First-principles data

| compound | space group | functional | calculated k-mesh bandgap (can be wider than the actual bandgap, values under 0.1 eV given as 0) [eV] |
|---|---|---|---|
| Cr3O9PbSn | Cc, no. 9 | r2SCAN | 0.31 |
| F9FeRbZn3 | P-6c2, no. 188 | r2SCAN | 0.14 |
| Cd3FeGe2O8 | Pmc21 | PBE+U | 0.78 |
| Gd2O7Sc2Sr | I4/mmm, no. 139 | PBE+U | 3.46 |